Compound & Symmetry & System & Theory & Computed VBM–CBM gap [eV] \\
\hline
tetragonal RuGeSi & P4/nmm & - & HSE06 & 0.00 \\
tetragonal Zn$_4$AgBa$_5$ & P4/mmm & - & r2SCAN+SOC & 0.00 \\
monoclinic Cr$_2$NbTaHf$_2$N$_6$ & C2 & - & HSE06 & 0.00 \\
tetragonal Bi$_2$IrSc$_4$ & I4/mcm & (101) facet, 12.3 Å thick layer & LDA & 0.00 \\